formula	space group	theory	remark	alloy formation enthalpy from the Pmmn parent compounds NbNiPt and TaNiPt [meV per atom]
TaNbNi2Pt2	Pmm2	optB88-vdW	doubtful: it includes the strain energy of another functional's geometry	1.856